Computed values

* W_In near the a-Al2O3/bixbyite In2O3(001) interface, 3.7 Å away from interface 1, within the bixbyite In2O3: DFT-HSE06 (remark: one site in one model; this method missed its lab check) +3/+2 thermodynamic transition level with respect to the VBM of bixbyite In2O3 2.42 eV